Simulation summary

| crystal | symmetry | system | functional | result |
|---|---|---|---|---|
| hexagonal ScWAs2 | P-6m2 | at 7.5 GPa | PBEsol | near-Fermi-level density of states (DOS, window half-width ≈ 0.2 eV) 0.661 states/eV per atom |
| monoclinic TaMoS4 | Cm | +0.75% biaxial strain in the (100) plane | PBE+D3(BJ) | d_max from Mo to its first coordination shell 2.424 angstrom; ε_⊥ (normal to the (100) plane) -0.254 % |